Relaxed structures from a DFT study of Al on Ge's site next to interstitial H in GeO2 (P3121)

They can include metastable forms and reference structures, such as a clean host or a free molecule. Learned potentials proposed many of the starting structures, and made any amorphous part.

A periodic cell (AlGe41HO84, charge +1, net moment 1 μB), relaxed in HSE06:
127
Lattice="-2.533 4.3873 -11.3955 12.6649 -4.3873 0 -10.1319 -8.7745 0" pbc="T T T"
Ge -3.713 -6.357 -11.391
Ge -1.142 -1.994 -11.39
Ge 1.391 2.4 -11.378
O 3.253 -0.552 -10.991
O -4.342 -4.828 -10.864
O 0.77 -4.847 -10.871
O -6.845 -0.436 -10.881
O -9.34 -4.847 -10.828
O -1.741 -0.452 -10.849
O 8.266 -0.503 -10.837
O 1.293 -7.467 -10.062
O -3.812 1.281 -10.05
O -3.81 -7.43 -10.008
O -1.228 -3.075 -10.027
O 3.828 -3.075 -10.04
O -6.325 -3.034 -10.036
O 1.377 1.319 -9.985
Ge 2.289 -0.095 -9.643
Ge -10.354 -4.364 -9.495
Ge -0.216 -4.389 -9.51
Ge 4.853 -4.382 -9.504
Ge -5.32 -4.342 -9.499
Ge -2.775 -0.009 -9.517
Ge 7.342 0.04 -9.472
O -1.243 -5.676 -8.962
O -3.783 -1.309 -8.973
O -1.246 3.102 -8.975
O 3.829 -5.664 -8.942
O -6.32 -5.627 -8.913
O 1.283 -1.261 -8.894
O 6.186 -1.123 -8.824
H 4.398 -0.189 -8.544
O 3.599 0.367 -8.416
O -1.747 -8.297 -8.153
O -4.295 -3.912 -8.153
O 0.794 -3.931 -8.16
O 5.864 -3.879 -8.177
O -1.802 0.473 -8.151
O -9.379 -3.907 -8.125
Al -6.054 -6.793 -7.707
Ge -1.138 -6.76 -7.603
Ge 3.913 -6.762 -7.59
Ge -3.684 -2.384 -7.603
Ge 1.376 -2.412 -7.572
Ge 6.423 -2.353 -7.578
Ge -1.208 2.01 -7.627
O 0.502 -6.994 -7.076
O -7.121 -2.641 -7.053
O -2.051 -2.614 -7.054
O 3.031 -2.597 -7.07
O 8.078 -2.537 -7.101
O 0.433 1.734 -7.063
O -4.597 -7.104 -6.913
O -7.217 -6.244 -6.404
O -4.587 -1.742 -6.256
O -2.019 -6.14 -6.237
O 3.021 -6.14 -6.228
O 0.484 -1.783 -6.223
O 5.535 -1.798 -6.188
O 10.607 -1.75 -6.245
Ge -8.896 -6.427 -5.669
Ge -3.637 -6.407 -5.661
Ge 1.379 -6.372 -5.705
Ge 6.451 -6.392 -5.706
Ge -1.16 -2.009 -5.687
Ge 3.9 -2.04 -5.662
Ge 8.967 -1.981 -5.703
O -4.28 -4.86 -5.179
O 5.816 -4.866 -5.164
O 3.281 -0.486 -5.167
O 3.287 -9.251 -5.145
O -1.758 -9.228 -5.134
O 0.784 -4.838 -5.146
O -1.734 -0.459 -5.144
O 1.262 -7.481 -4.362
O -6.3 -3.109 -4.361
O 8.863 -3.112 -4.384
O -8.795 -7.49 -4.326
O -3.709 -7.435 -4.256
O -1.252 -3.1 -4.333
O 3.788 -3.124 -4.313
Ge -2.724 -8.77 -3.756
Ge 2.264 -8.771 -3.793
Ge -5.265 -4.397 -3.822
Ge -0.218 -4.389 -3.79
Ge 4.84 -4.415 -3.794
Ge 9.9 -4.387 -3.815
Ge 2.339 -0.039 -3.771
O 1.266 -10.096 -3.281
O -6.291 -5.714 -3.315
O -1.229 -5.698 -3.26
O 8.884 -5.697 -3.289
O 3.818 -5.708 -3.248
O 1.299 -1.309 -3.225
O 6.363 -1.289 -3.243
O -4.289 -3.941 -2.455
O 5.838 -3.932 -2.452
O -6.8 -8.321 -2.437
O -1.717 -8.329 -2.405
O 3.25 -8.326 -2.436
O 0.758 -3.922 -2.421
O 10.858 -3.914 -2.438
Ge 1.345 -11.159 -1.895
Ge -6.207 -6.766 -1.922
Ge -1.139 -6.771 -1.89
Ge 3.896 -6.805 -1.901
Ge -3.671 -2.402 -1.937
Ge 1.359 -2.395 -1.858
Ge 6.447 -2.399 -1.905
O 2.983 -11.401 -1.367
O 5.534 -7.126 -1.406
O -4.581 -6.997 -1.363
O 0.499 -7 -1.352
O -2.043 -2.627 -1.382
O 2.984 -2.653 -1.286
O 8.073 -2.642 -1.342
O 8.079 -6.184 -0.578
O -7.133 -6.134 -0.589
O 0.458 -10.524 -0.535
O 3.039 -6.16 -0.523
O -2.046 -6.126 -0.548
O 5.549 -1.782 -0.542
O 0.449 -1.736 -0.524
Ge 6.449 -6.484 -0.082
Ge 3.904 -10.769 -0.029
Ge -3.683 -6.358 -0.015
Ge -1.187 -2.005 0

A periodic cell (AlGe41HO84), relaxed in HSE06:
127
Lattice="-2.533 4.3873 -11.3955 12.6649 -4.3873 0 -10.1319 -8.7745 0" pbc="T T T"
Ge -3.681 -6.4 -11.393
Ge -6.187 -1.996 -11.373
O -9.346 -4.865 -10.864
O -4.288 -4.86 -10.852
O 0.757 -4.86 -10.853
O 3.289 -0.486 -10.857
O -1.7 -0.503 -10.83
O 8.421 -0.498 -10.75
O -6.628 -0.426 -10.726
H -4.725 0.615 -10.378
O -3.883 1.079 -10.217
O 1.3 -7.475 -10.05
O 3.842 -3.122 -10.081
O -3.79 -7.477 -10.033
O -6.304 -3.113 -10.043
O -1.234 -3.106 -10.028
O 1.292 1.289 -10.037
Ge -10.347 -4.391 -9.523
Ge -5.286 -4.415 -9.498
Ge -0.215 -4.407 -9.481
Ge 4.88 -4.369 -9.474
Ge -2.708 -0.101 -9.492
Ge 2.311 -0.011 -9.498
Ge 7.386 0.005 -9.495
O -6.319 -5.697 -8.951
O 3.869 -5.693 -8.988
O 1.279 -1.3 -8.951
O -1.248 3.103 -8.959
O -1.249 -5.688 -8.936
O -3.773 -1.347 -8.948
O 6.33 -1.281 -8.947
O -9.359 -3.923 -8.163
O -1.837 -8.292 -8.077
O -4.302 -3.956 -8.13
O 0.788 -3.931 -8.138
O 5.826 -3.879 -8.099
O -1.843 0.529 -8.148
O 3.303 0.45 -8.141
Ge -6.227 -6.788 -7.594
Ge -1.181 -6.773 -7.57
Ge 3.914 -6.777 -7.62
Ge -3.696 -2.432 -7.57
Ge 1.381 -2.39 -7.594
Ge 6.422 -2.33 -7.567
Ge -1.163 2.038 -7.592
O -7.121 -2.618 -7.065
O 3.018 -2.608 -7.053
O 8.069 -2.578 -7.061
O -4.599 -7.015 -7.034
O 0.458 -7.027 -7.045
O -2.054 -2.628 -7.045
O 0.454 1.73 -7.043
O 3.002 -6.142 -6.28
O 0.472 -10.505 -6.239
O -7.141 -6.164 -6.249
O -2.069 -6.114 -6.222
O -4.599 -1.769 -6.243
O 0.475 -1.763 -6.245
O 5.536 -1.724 -6.201
Ge -8.766 -6.412 -5.693
Ge -3.701 -6.374 -5.685
Ge 1.376 -6.389 -5.711
Ge 6.428 -6.382 -5.698
Ge -1.151 -2.007 -5.683
Ge 3.897 -1.986 -5.68
Ge 8.97 -1.975 -5.695
O 3.282 -9.259 -5.174
O 0.765 -4.855 -5.174
O -4.319 -4.838 -5.155
O 5.832 -4.842 -5.16
O -1.766 -0.469 -5.16
O -1.763 -9.22 -5.134
O 3.286 -0.455 -5.139
O -6.348 -3.092 -4.352
O 8.885 -3.083 -4.357
O -8.853 -7.484 -4.324
O -3.784 -7.46 -4.322
O 1.303 -7.47 -4.346
O -1.23 -3.097 -4.332
O 3.812 -3.093 -4.341
Ge -2.762 -8.758 -3.784
Ge 2.31 -8.78 -3.809
Ge -5.31 -4.372 -3.797
Ge -0.189 -4.382 -3.791
Ge 4.847 -4.377 -3.797
Ge 9.899 -4.386 -3.809
Ge 2.308 0 -3.768
O 1.278 -10.063 -3.255
O -6.328 -5.678 -3.266
O 3.83 -5.683 -3.266
O 8.854 -5.67 -3.291
O -1.22 -5.674 -3.244
O 1.304 -1.3 -3.223
O 6.348 -1.279 -3.24
O 3.316 -8.319 -2.463
O 0.843 -3.943 -2.467
O 10.89 -3.919 -2.451
O -6.811 -8.292 -2.431
O -1.776 -8.292 -2.424
O -4.341 -3.902 -2.437
O 5.846 -3.914 -2.449
Ge 1.373 -11.163 -1.904
Ge -1.136 -6.768 -1.896
Ge 3.93 -6.786 -1.923
Ge -6.224 -6.748 -1.898
Ge -3.675 -2.371 -1.926
Ge 1.412 -2.404 -1.865
Ge 6.455 -2.383 -1.894
O 3.012 -11.399 -1.37
O 0.495 -7.034 -1.354
O 5.557 -7.027 -1.376
O -2.08 -2.595 -1.375
O 3.077 -2.64 -1.386
O 8.095 -2.62 -1.369
O -4.587 -6.933 -1.334
O 3.039 -6.178 -0.551
O 8.074 -6.129 -0.569
O 0.485 -10.539 -0.541
O -7.125 -6.125 -0.544
O -2.02 -6.146 -0.523
O 0.531 -1.862 -0.504
O 5.576 -1.771 -0.52
Al -1.135 -1.92 -0.107
Ge 3.906 -10.775 -0.011
Ge 1.416 -6.433 -0.007
Ge 6.455 -6.39 -0.024
Ge 3.93 -2.016 -0.007

A periodic cell (AlGe41HO84, charge +1, net moment 1 μB), relaxed in DD-r2SCAN (33.9% exact exchange):
127
Lattice="-2.4979 4.3265 -11.2657 12.4895 -4.3265 0 -9.9916 -8.653 0" pbc="T T T"
Ge -3.653 -6.251 -11.258
Ge -1.119 -1.95 -11.259
Ge -3.66 2.366 -11.262
Ge 1.385 2.383 -11.244
O 3.208 -0.523 -10.868
O 0.754 -4.759 -10.751
O -6.758 -0.41 -10.763
O -9.218 -4.761 -10.71
O -4.283 -4.738 -10.748
O 8.151 -0.474 -10.72
O -1.729 -0.428 -10.733
O -3.769 -7.312 -9.885
O 1.269 -7.344 -9.936
O -6.242 -2.97 -9.914
O -1.218 -3.013 -9.903
O 3.768 -3.013 -9.913
O -3.772 1.281 -9.925
O 1.348 1.316 -9.863
Ge 2.245 -0.09 -9.531
Ge -10.224 -4.302 -9.384
Ge -5.265 -4.287 -9.393
Ge -0.226 -4.325 -9.398
Ge 4.772 -4.319 -9.393
Ge -2.757 -0.009 -9.409
Ge 7.229 0.043 -9.362
O -1.233 -5.611 -8.864
O -3.741 -1.308 -8.876
O -1.237 3.045 -8.877
O -6.256 -5.557 -8.826
O 3.769 -5.601 -8.844
O 1.26 -1.264 -8.803
O 6.103 -1.132 -8.735
H 4.32 -0.231 -8.417
O 3.537 0.338 -8.303
O -1.726 -8.196 -8.051
O -4.243 -3.879 -8.056
O 0.776 -3.892 -8.054
O 5.776 -3.843 -8.071
O -1.785 0.447 -8.053
O -9.255 -3.871 -8.021
Al -5.945 -6.708 -7.642
Ge -1.11 -6.678 -7.513
Ge 3.87 -6.682 -7.502
Ge -3.623 -2.371 -7.519
Ge 1.367 -2.39 -7.483
Ge 6.35 -2.335 -7.489
Ge -1.183 1.965 -7.541
O 0.518 -6.897 -7
O -7.001 -2.61 -6.975
O -2.001 -2.581 -6.98
O 3.01 -2.554 -6.992
O 7.991 -2.508 -7.019
O 0.446 1.708 -6.988
O -4.495 -7.009 -6.862
O -7.098 -6.16 -6.291
O 0.494 -10.383 -6.163
O -1.964 -6.052 -6.153
O -4.5 -1.721 -6.177
O 3.002 -6.055 -6.147
O 0.497 -1.753 -6.142
O 5.481 -1.764 -6.113
Ge -8.793 -6.34 -5.584
Ge -3.577 -6.308 -5.605
Ge 1.372 -6.268 -5.638
Ge 6.375 -6.291 -5.638
Ge -1.135 -1.967 -5.621
Ge 3.86 -1.991 -5.594
Ge 8.856 -1.939 -5.632
O -1.737 -9.082 -5.08
O 3.228 -9.113 -5.08
O -4.237 -4.783 -5.133
O 0.77 -4.751 -5.093
O 5.73 -4.783 -5.112
O 3.231 -0.457 -5.108
O -1.718 -0.436 -5.091
O -8.701 -7.391 -4.256
O 1.234 -7.357 -4.301
O -6.219 -3.051 -4.3
O 3.734 -3.061 -4.255
O 8.735 -3.051 -4.319
O -1.241 -3.041 -4.275
O -3.672 -7.319 -4.208
Ge 4.761 -4.354 -3.75
Ge -5.205 -4.34 -3.778
Ge 9.75 -4.328 -3.767
Ge -2.703 -8.647 -3.714
Ge 2.212 -8.645 -3.738
Ge -0.228 -4.329 -3.745
Ge 2.289 -0.047 -3.718
O -6.213 -5.655 -3.286
O 8.754 -5.637 -3.256
O 1.237 -9.97 -3.241
O -1.22 -5.636 -3.231
O 3.757 -5.643 -3.216
O 1.276 -1.321 -3.19
O 6.267 -1.288 -3.214
O -6.715 -8.224 -2.396
O -1.704 -8.228 -2.37
O 3.197 -8.223 -2.394
O -4.232 -3.908 -2.422
O 0.741 -3.893 -2.381
O 5.755 -3.896 -2.418
O 10.707 -3.88 -2.4
Ge 1.335 -11.021 -1.867
Ge -6.11 -6.686 -1.898
Ge -1.114 -6.69 -1.868
Ge 3.851 -6.721 -1.874
Ge -3.608 -2.386 -1.914
Ge 6.37 -2.38 -1.883
Ge 1.352 -2.386 -1.828
O 2.964 -11.242 -1.355
O 5.477 -7.026 -1.39
O -4.496 -6.9 -1.354
O -1.993 -2.592 -1.37
O 0.512 -6.907 -1.342
O 2.966 -2.619 -1.273
O 7.985 -2.604 -1.333
O 7.989 -6.1 -0.564
O -7.013 -6.044 -0.574
O 0.474 -10.381 -0.515
O 3.016 -6.067 -0.507
O -1.996 -6.032 -0.537
O 5.495 -1.755 -0.53
O 0.464 -1.717 -0.506
Ge 6.371 -6.376 -0.076
Ge 3.862 -10.602 -0.025
Ge -3.621 -6.252 -0.014

A periodic cell (AlGe41HO84), relaxed in DD-r2SCAN (33.9% exact exchange):
127
Lattice="-2.4979 4.3265 -11.2657 12.4895 -4.3265 0 -9.9916 -8.653 0" pbc="T T T"
Ge -3.619 -6.299 -11.262
Ge -6.09 -1.956 -11.244
O -9.223 -4.783 -10.747
O -4.235 -4.777 -10.734
O 0.74 -4.775 -10.737
O -1.689 -0.48 -10.721
O 3.244 -0.462 -10.741
O 8.293 -0.466 -10.65
O -6.55 -0.404 -10.616
H -4.691 0.643 -10.243
O -3.845 1.087 -10.084
O 3.782 -3.062 -9.958
O -3.748 -7.359 -9.91
O 1.278 -7.354 -9.929
O -6.224 -3.053 -9.921
O -1.225 -3.047 -9.908
O 1.266 1.284 -9.919
Ge -5.227 -4.354 -9.389
Ge -10.219 -4.332 -9.415
Ge -0.227 -4.347 -9.375
Ge 4.797 -4.311 -9.366
Ge -2.686 -0.095 -9.39
Ge 2.267 -0.013 -9.393
Ge 7.27 0.004 -9.39
O -6.24 -5.634 -8.855
O 3.806 -5.63 -8.89
O -3.731 -1.34 -8.855
O 1.255 -1.301 -8.86
O 6.241 -1.287 -8.857
O -1.243 3.046 -8.861
O -1.241 -5.627 -8.842
O -9.235 -3.888 -8.064
O -1.817 0.502 -8.053
O -1.814 -8.198 -7.982
O -4.248 -3.916 -8.032
O 0.769 -3.895 -8.038
O 5.741 -3.845 -8
O 3.25 0.427 -8.042
Ge -6.131 -6.709 -7.507
Ge -1.154 -6.696 -7.486
Ge 3.871 -6.701 -7.532
Ge -3.634 -2.409 -7.487
Ge 1.372 -2.372 -7.509
Ge 6.343 -2.314 -7.48
Ge -1.137 1.993 -7.505
O -4.515 -6.919 -6.961
O 0.472 -6.932 -6.972
O -7 -2.584 -6.99
O -2.004 -2.589 -6.976
O 2.998 -2.575 -6.981
O 7.978 -2.546 -6.987
O 0.47 1.706 -6.971
O 0.487 -10.363 -6.159
O -7.021 -6.079 -6.168
O 2.982 -6.06 -6.2
O -4.514 -1.741 -6.166
O 0.491 -1.737 -6.168
O -2.02 -6.033 -6.146
O 5.478 -1.695 -6.128
Ge -8.635 -6.31 -5.627
Ge -3.641 -6.272 -5.62
Ge 1.367 -6.287 -5.645
Ge 6.351 -6.278 -5.633
Ge -1.124 -1.965 -5.621
Ge 3.852 -1.943 -5.617
Ge 8.856 -1.935 -5.629
O -1.746 -9.076 -5.083
O 3.231 -9.114 -5.12
O -4.264 -4.754 -5.103
O 0.749 -4.771 -5.121
O 5.746 -4.757 -5.108
O -1.748 -0.445 -5.109
O 3.231 -0.432 -5.088
O -8.742 -7.366 -4.267
O 1.276 -7.352 -4.288
O -3.741 -7.341 -4.266
O -6.265 -3.03 -4.294
O -1.223 -3.04 -4.28
O 3.752 -3.033 -4.285
O 8.752 -3.027 -4.299
Ge 2.264 -8.658 -3.765
Ge -5.249 -4.31 -3.754
Ge 4.767 -4.316 -3.754
Ge 9.749 -4.326 -3.765
Ge -2.739 -8.637 -3.741
Ge -0.202 -4.322 -3.748
Ge 2.26 0 -3.725
O 8.728 -5.611 -3.257
O 1.252 -9.939 -3.222
O -6.247 -5.614 -3.236
O -1.213 -5.613 -3.215
O 3.769 -5.619 -3.236
O 1.277 -1.301 -3.193
O 6.252 -1.279 -3.21
O -6.724 -8.194 -2.396
O -1.759 -8.195 -2.389
O 3.265 -8.22 -2.428
O -4.283 -3.867 -2.401
O 0.822 -3.908 -2.43
O 5.761 -3.878 -2.413
O 10.735 -3.881 -2.417
Ge 1.365 -11.022 -1.88
Ge -6.125 -6.668 -1.877
Ge -1.109 -6.689 -1.875
Ge 3.888 -6.705 -1.901
Ge -3.607 -2.356 -1.903
Ge 6.378 -2.365 -1.872
Ge 1.406 -2.388 -1.844
O 2.993 -11.241 -1.361
O 5.505 -6.929 -1.369
O -2.017 -2.572 -1.374
O 3.059 -2.607 -1.38
O 8.005 -2.586 -1.359
O 0.51 -6.941 -1.347
O -4.501 -6.843 -1.327
O 7.992 -6.051 -0.552
O -4.471 -10.399 -0.507
O 0.5 -10.393 -0.526
O -1.97 -6.06 -0.51
O 3.02 -6.091 -0.539
O -7.002 -6.036 -0.532
O 0.557 -1.834 -0.484
Al -1.101 -1.881 -0.107
Ge 3.864 -10.61 -0.011
Ge 1.407 -6.33 -0.009
Ge 6.38 -6.289 -0.025
Ge 3.887 -1.975 -0.008

A periodic cell (AlGe41HO84, charge +1, net moment 1 μB), relaxed in r2SCAN:
127
Lattice="-2.4937 4.3191 -11.3492 12.4683 -4.3191 0 -9.9746 -8.6383 0" pbc="T T T"
Ge -1.116 -1.941 -11.342
Ge -3.64 2.367 -11.347
Ge 1.379 2.383 -11.335
O 3.212 -0.473 -10.955
O 0.758 -4.717 -10.853
O -6.754 -0.375 -10.864
O -9.207 -4.716 -10.821
O -4.265 -4.705 -10.85
O -1.718 -0.387 -10.829
O 8.151 -0.432 -10.825
O 1.222 -7.324 -9.979
O -6.266 -2.953 -9.968
O -1.26 -2.999 -9.957
O 3.719 -2.988 -9.965
O -3.797 1.299 -9.972
O -3.786 -7.289 -9.941
O 1.302 1.331 -9.918
Ge 2.227 -0.086 -9.591
Ge -10.219 -4.307 -9.452
Ge -5.235 -4.256 -9.463
Ge -0.235 -4.32 -9.47
Ge 4.742 -4.314 -9.462
Ge -2.749 -0.001 -9.468
Ge 7.215 0.032 -9.432
O -1.263 -5.628 -8.956
O -3.762 -1.322 -8.963
O -1.262 3.006 -8.957
O -6.229 -5.586 -8.926
O 3.714 -5.615 -8.938
O 1.209 -1.281 -8.891
O 6.055 -1.148 -8.817
H 4.323 -0.206 -8.483
O 3.515 0.337 -8.328
O -1.727 -8.226 -8.078
O -9.223 -3.912 -8.071
O -4.225 -3.903 -8.083
O 0.772 -3.928 -8.089
O 5.76 -3.885 -8.106
O -1.78 0.407 -8.07
Al -6.019 -6.677 -7.597
Ge -1.093 -6.681 -7.573
Ge 3.869 -6.685 -7.561
Ge -3.603 -2.358 -7.563
Ge -1.149 1.949 -7.572
Ge 1.369 -2.396 -7.538
Ge 6.333 -2.347 -7.538
O 0.555 -6.918 -7.069
O -6.945 -2.609 -7.068
O -1.955 -2.598 -7.052
O 3.04 -2.573 -7.071
O 8 -2.539 -7.091
O -4.455 -6.986 -6.951
O 0.496 1.667 -7.047
O -7.021 -6.114 -6.294
O 0.519 -10.335 -6.187
O -1.926 -6.011 -6.187
O 3.035 -6.029 -6.172
O -4.456 -1.689 -6.192
O 0.536 -1.733 -6.159
O 5.498 -1.739 -6.13
Ge -8.649 -6.292 -5.667
Ge 1.382 -6.263 -5.672
Ge 6.366 -6.267 -5.684
Ge -1.122 -1.951 -5.657
Ge 8.844 -1.934 -5.677
Ge -3.56 -6.268 -5.643
Ge 3.847 -1.982 -5.631
O 3.228 -9.056 -5.171
O -4.216 -4.721 -5.179
O 0.771 -4.714 -5.157
O 5.719 -4.729 -5.173
O -1.72 -0.395 -5.153
O 3.215 -0.423 -5.171
O -1.746 -9.031 -5.149
O -8.744 -7.336 -4.276
O 1.207 -7.337 -4.303
O -6.251 -3.02 -4.311
O -1.274 -3.019 -4.283
O 3.682 -3.045 -4.263
O 8.681 -3.025 -4.322
O -3.72 -7.301 -4.24
Ge 2.22 -8.654 -3.79
Ge -2.719 -8.643 -3.75
Ge 4.737 -4.352 -3.778
Ge -5.217 -4.325 -3.801
Ge -0.232 -4.322 -3.777
Ge 9.723 -4.318 -3.792
Ge 2.249 -0.02 -3.766
O 1.195 -9.97 -3.289
O 3.709 -5.66 -3.268
O -6.247 -5.65 -3.315
O -1.258 -5.643 -3.284
O 8.701 -5.642 -3.297
O 6.207 -1.307 -3.258
O 1.223 -1.324 -3.248
O 3.203 -8.267 -2.399
O -6.715 -8.249 -2.403
O -1.72 -8.247 -2.372
O -4.23 -3.935 -2.413
O 0.744 -3.924 -2.38
O 5.742 -3.935 -2.409
O 10.689 -3.917 -2.39
Ge 1.349 -11.012 -1.891
Ge -6.106 -6.691 -1.912
Ge -1.114 -6.684 -1.887
Ge 3.845 -6.731 -1.895
Ge -3.599 -2.386 -1.922
Ge 1.356 -2.379 -1.858
Ge 6.357 -2.39 -1.894
O 2.999 -11.255 -1.386
O 5.501 -7.026 -1.424
O -4.46 -6.92 -1.39
O 0.535 -6.917 -1.374
O -1.956 -2.612 -1.399
O 8.003 -2.621 -1.37
O 2.999 -2.634 -1.326
O -4.453 -10.376 -0.501
O 0.516 -10.344 -0.502
O 3.04 -6.05 -0.494
O 8.009 -6.065 -0.535
O -6.963 -6.026 -0.54
O -1.966 -6.007 -0.517
O 0.505 -1.696 -0.49
Ge 6.361 -6.351 -0.072
Ge -1.135 -10.57 0
Ge 3.859 -10.587 -0.018
Ge -3.62 -6.234 -0.021

A periodic cell (AlGe41HO84), relaxed in r2SCAN:
127
Lattice="-2.4937 4.3191 -11.3492 12.4683 -4.3191 0 -9.9746 -8.6383 0" pbc="T T T"
Ge -3.609 -6.28 -11.343
Ge -6.075 -1.947 -11.328
O -9.204 -4.731 -10.848
O -4.226 -4.728 -10.837
O 0.742 -4.725 -10.84
O -1.681 -0.438 -10.822
O 3.241 -0.417 -10.843
O 8.285 -0.42 -10.754
O -6.53 -0.363 -10.712
H -4.707 0.655 -10.306
O -3.856 1.113 -10.141
O -3.78 -7.328 -9.958
O 1.237 -7.323 -9.976
O -6.253 -3.031 -9.971
O -1.259 -3.023 -9.959
O 3.731 -3.04 -10.008
O 1.225 1.302 -9.969
Ge -10.216 -4.328 -9.484
Ge -5.229 -4.347 -9.46
Ge -2.685 -0.101 -9.455
Ge 2.252 -0.011 -9.462
Ge 7.252 0.005 -9.464
Ge -0.237 -4.341 -9.444
Ge 4.775 -4.302 -9.433
O 3.762 -5.641 -8.979
O 6.208 -1.314 -8.955
O -1.283 3.015 -8.954
O -6.268 -5.644 -8.944
O -1.275 -5.638 -8.932
O -3.763 -1.356 -8.942
O 1.217 -1.318 -8.95
O -4.241 -3.951 -8.067
O -9.227 -3.924 -8.096
O 0.769 -3.93 -8.073
O 3.243 0.386 -8.076
O -1.807 0.452 -8.078
O -1.811 -8.225 -8.018
O 5.731 -3.88 -8.034
Ge -6.116 -6.705 -7.561
Ge 3.866 -6.7 -7.587
Ge 1.374 -2.376 -7.566
Ge -1.128 1.98 -7.561
Ge -1.148 -6.694 -7.541
Ge -3.625 -2.414 -7.541
Ge 6.34 -2.32 -7.538
O -6.955 -2.603 -7.067
O -1.966 -2.605 -7.053
O 3.028 -2.591 -7.058
O 8.001 -2.566 -7.062
O -4.472 -6.93 -7.037
O 0.506 -6.94 -7.048
O 0.508 1.688 -7.049
O 0.523 -10.327 -6.18
O -6.971 -6.042 -6.188
O -1.982 -6.001 -6.168
O 3.012 -6.027 -6.218
O -4.473 -1.717 -6.187
O 0.525 -1.711 -6.19
O 5.505 -1.667 -6.154
Ge -8.614 -6.286 -5.668
Ge -3.63 -6.254 -5.661
Ge 1.369 -6.267 -5.685
Ge 6.342 -6.261 -5.675
Ge -1.118 -1.952 -5.664
Ge 3.852 -1.93 -5.662
Ge 8.848 -1.926 -5.67
O 3.228 -9.055 -5.181
O -4.256 -4.706 -5.163
O 0.749 -4.721 -5.18
O 5.737 -4.709 -5.171
O -1.744 -0.403 -5.17
O 3.231 -0.387 -5.153
O -1.739 -9.02 -5.145
O -8.763 -7.333 -4.278
O -3.771 -7.312 -4.274
O 1.235 -7.32 -4.294
O -6.293 -3.008 -4.302
O -1.26 -3.016 -4.289
O 3.712 -3.005 -4.294
O 8.702 -3.003 -4.303
Ge -2.742 -8.624 -3.769
Ge 2.249 -8.643 -3.791
Ge -5.251 -4.304 -3.78
Ge -0.213 -4.313 -3.774
Ge 4.749 -4.307 -3.782
Ge 9.723 -4.319 -3.79
Ge 2.248 0 -3.757
O 1.213 -9.942 -3.269
O -6.274 -5.626 -3.283
O -1.249 -5.622 -3.263
O 3.724 -5.625 -3.285
O 8.676 -5.62 -3.301
O 1.242 -1.321 -3.251
O 6.207 -1.298 -3.26
O -6.712 -8.223 -2.391
O -1.753 -8.224 -2.384
O 3.26 -8.245 -2.42
O -4.278 -3.903 -2.393
O 0.818 -3.939 -2.421
O 5.754 -3.914 -2.408
O 10.72 -3.917 -2.408
Ge 1.368 -11.012 -1.892
Ge -6.11 -6.667 -1.891
Ge -1.102 -6.687 -1.89
Ge 3.885 -6.699 -1.916
Ge -3.595 -2.363 -1.916
Ge 1.406 -2.387 -1.86
Ge 6.371 -2.37 -1.886
O 3.024 -11.242 -1.394
O 0.545 -6.95 -1.383
O -4.457 -6.856 -1.365
O 5.529 -6.935 -1.404
O -1.984 -2.585 -1.401
O 3.085 -2.622 -1.413
O 8.025 -2.603 -1.392
O -4.431 -10.359 -0.489
O 0.534 -10.353 -0.505
O 3.05 -6.056 -0.519
O -6.953 -6.007 -0.509
O -1.931 -6.033 -0.49
O 8.012 -6.023 -0.53
O 0.581 -1.798 -0.477
Al -1.095 -1.865 -0.109
Ge 3.864 -10.583 -0.01
Ge 1.411 -6.312 -0.009
Ge 6.373 -6.268 -0.024
Ge 3.883 -1.962 -0.008
